DFT results

* polar o-HfO₂ (Pca21) with 12.5% La on the cation sublattice, 3.12% compensating vacancies on the O sublattice and sequential dopant filling of neighboring cation planes normal to the a axis, variable-cell relaxation to zero stress, Hf₂₈La₄O₆₂ supercell: PBEsol (remark: not checked against measurements) lattice constant a 5.275 Å, lattice constant b 5.106 Å, lattice constant c 5.111 Å
* perovskite SrZrO3 with 2 Na for Sr and 1 O vacancy in 8 formula units, lowest arrangement found, stress-free, space group Pm, pseudocubic axes a ≤ b ≤ c: LDA (remark: not checked against measurements) lattice constant a 4.020 Å, lattice constant b 4.041 Å, lattice constant c 4.068 Å, volume per formula unit 66.09 Å³, mean bond angle at the anions that join octahedra 153.8 degrees, largest deviation of a cell angle from 90° 0.6 degrees
* wurtzite-type GaN with chromium substituted on 8.33% of the cation sites, relaxed lattice parameters and positions (zero stress), one Ga₄₄Cr₄N₄₈ SQS, no configurational averaging: PBEsol (remark: not checked against measurements) lattice constant a 3.185 Å, lattice constant c 5.187 Å
* AlN in the flat-layer P6_3/mmc-type hexagonal structure (planarity imposed), with Ga on 12.5% and La on 12.5% of cation sites, relaxed lattice parameters and positions (zero stress), one Al₃₆Ga₆La₆N₄₈ SQS, no configurational averaging: PBEsol (remark: not checked against measurements) lattice constant a 3.416 Å, lattice constant c 4.458 Å
* cubic rocksalt (B1) GaN with 16.7% chromium substitution on the cation sublattice, relaxed lattice parameters and positions (zero stress), one Ga₄₀Cr₈N₄₈ SQS, no configurational averaging: r²SCAN (remark: not checked against measurements; an electronic state is unsure) lattice constant a 4.213 Å
* (Na, B)-codoped w-ZnO with Na on 8.33% and B on 8.33% of cation sites, relaxed lattice parameters and positions (zero stress), one Zn₄₀Na₄B₄O₄₈ SQS, no configurational averaging: PBEsol (remark: not checked against measurements) lattice constant a 3.238 Å, lattice constant c 5.136 Å
* (Y, Cl) co-doped rutile TiO₂ with 1 Y replacing Ti and 1 Cl replacing O in 16 formula units, most stable ordering identified (Cm), optimized at zero stress, undistorted rutile axes labeled so that a ≤ b: PBEsol (remark: not checked against measurements; the rutile cell can't hold a distortion that may lower it) lattice constant a 4.686 Å, lattice constant b 4.686 Å, lattice constant c 2.991 Å, volume per formula unit 32.79 Å³, largest deviation of a cell angle from 90° 3.1 degrees
* w-ZnO with 8.33% Sc and 4.17% compensating vacancies on the cation sublattice, relaxed lattice parameters and positions (zero stress), one Zn₄₂Sc₄O₄₈ SQS, no configurational averaging: HSE06 lattice constant a 3.283 Å, lattice constant c 5.184 Å
* layered hexagonal (held flat) AlN with Mg on 16.7% of the cation sites and Zr on 16.7% of the cation sites, clamped to the wurtzite phase's (0001) plane at +1% biaxial strain, one quasi-random Al32Mg8Zr8N48 cell: r2SCAN+rVV10 (remark: not checked against measurements) lattice constant a 3.275 Å, lattice constant c 4.491 Å
* layered hexagonal (held flat) Al0.75Sc0.25N with Hf on 4.17% of the cation sites and C on 4.17% of the anion sites, stress-free, one quasi-random Al34Sc12Hf2C2N46 cell: LDA (remark: not checked against measurements) lattice constant a 3.392 Å, lattice constant c 4.257 Å
* rock salt Al0.67Sc0.33N with Mg on 4.17% of the cation sites and Ti on 4.17% of the cation sites, stress-free, one quasi-random Al28Sc16Ti2Mg2N48 cell: LDA (remark: not checked against measurements) lattice constant a 4.193 Å
* BeO with 50% cation-site Zn doping in the layered-hexagonal (h-BN-type) phase, layers held planar, relaxed lattice parameters and positions (zero stress), one Be₂₄Zn₂₄O₄₈ SQS, no configurational averaging: LDA (remark: not checked against measurements) lattice constant a 3.009 Å, lattice constant c 4.671 Å
* polar orthorhombic (Pca21) ZrO2 with Sn on 6.25% of the cation sites, (111) film at -2% biaxial strain, one quasi-random Zr30Sn2O64 cell: r2SCAN+rVV10 (remark: not checked against measurements) lattice constant a 5.227 Å, lattice constant b 5.019 Å, lattice constant c 5.047 Å
* rock salt GaN with As on 2.08% of the anion sites, variable-cell relaxation to zero stress, Ga₄₈N₄₇As supercell: PBEsol (remark: not checked against measurements) lattice constant a 4.250 Å
* layered hexagonal (held flat) Al0.75Sc0.25N with C on 4.17% of the anion sites and O on 4.17% of the anion sites, stress-free, one quasi-random Al36Sc12C2N44O2 cell: LDA (remark: not checked against measurements) lattice constant a 3.367 Å, lattice constant c 4.245 Å
* wurtzite ZnS with Mg on 4.17% of the cation sites, stress-free, one quasi-random Zn46Mg2S48 cell: HSE06 (remark: not checked against measurements) lattice constant a 3.842 Å, lattice constant c 6.287 Å
* polar orthorhombic (Pca21) Hf0.5Zr0.5O2 with Sc on 6.25% of the cation sites and H on 3.12% of the anion sites, stress-free, one quasi-random Hf15Zr15Sc2O62H2 cell: LDA (remark: not checked against measurements) lattice constant a 5.186 Å, lattice constant b 4.993 Å, lattice constant c 5.017 Å
* Ba-alloyed RP Sr₄Ti₃O₁₀ (2 Sr → Ba per 2 f.u.), lowest-energy arrangement found, stress-free, space group I4mm, axes of the ideal Ruddlesden-Popper cell with a ≤ b: LDA (remark: not checked against measurements) lattice constant a 3.880 Å, lattice constant b 3.880 Å, lattice constant c 27.894 Å, volume per formula unit 209.94 Å³, mean bond angle at the anions that join octahedra 178.8 degrees
* coherent, periodic (111) multilayer of perovskite-phase SrTiO₃ and BaZrO₃, 2/2 periodicity in cation planes, stress-free cell, space group P1, pseudocubic frame with a ≤ b ≤ c: PBEsol (remark: not checked against measurements) lattice constant a 4.036 Å, lattice constant b 4.038 Å, lattice constant c 4.046 Å, volume per formula unit 65.94 Å³, mean bond angle at the anions that join octahedra 170.9 degrees, largest deviation of a cell angle from 90° 0.1 degrees
* rock salt Al0.67Sc0.33N with C on 4.17% of the anion sites and O on 4.17% of the anion sites, relaxed lattice parameters and positions (zero stress), one Al₃₂Sc₁₆C₂N₄₄O₂ SQS, no configurational averaging: PBEsol (remark: not checked against measurements) lattice constant a 4.221 Å
* 8-formula-unit perovskite SrTiO₃ cell containing 1 In and 1 Nb in place of Ti atoms, minimum-energy configuration among those sampled, fully optimized, P1 symmetry, a ≤ b ≤ c in pseudocubic notation: r2SCAN+rVV10 (remark: not checked against measurements) lattice constant a 3.941 Å, lattice constant b 3.942 Å, lattice constant c 3.942 Å, volume per formula unit 61.23 Å³, mean bond angle at the anions that join octahedra 167.1 degrees, largest deviation of a cell angle from 90° 0.2 degrees
* GaN in the flat-layer P6_3/mmc-type hexagonal structure (planarity imposed), with Mg on 8.33% and Ti on 8.33% of cation sites, epitaxially strained to the (0001) plane of the wurtzite phase at 0% biaxial strain, single Ga₄₀Mg₄Ti₄N₄₈ SQS: PBEsol (remark: not checked against measurements) lattice constant a 3.209 Å, lattice constant c 4.915 Å
* Zr-alloyed RP Sr₅Ti₄O₁₃ (2 Ti → Zr per 2 f.u.), lowest arrangement found, stress-free, space group Cc, the ideal Ruddlesden-Popper cell's axes a ≤ b: LDA (remark: not checked against measurements) lattice constant a 3.893 Å, lattice constant b 3.893 Å, lattice constant c 35.946 Å, volume per formula unit 272.33 Å³, mean bond angle at the anions that join octahedra 168.9 degrees, largest deviation of a cell angle from 90° 0.1 degrees